First-principles data

Formula  Case  Method  Remark  Bader charge on the reacting N atom in the transition state [e]  Bader charge on the reacting H atom in the transition state [e]  Bader charge on the reacting Ru atom in the transition state [e]  Bader charge on the reacting C atom in the transition state [e]
a-Si3N4 surface bearing 4.3 NH2 groups and 4.3 NH groups per nm²  reaction N-H* + RuCp2 → N-Ru(C5H5)* + CpH (RuCp2 = bis(cyclopentadienyl)ruthenium) at a full inhibitor layer of acetylacetone (enol) (bound by Hacac + NH2* → C5H7O2* + NH3; 3.4 per nm²), less one molecule per cell,, 1.16 nm² supercell  r²SCAN+rVV10  one patch of a glass that a learned potential made; the slab has a lower form  -1.54  0.07  0.78  -0.14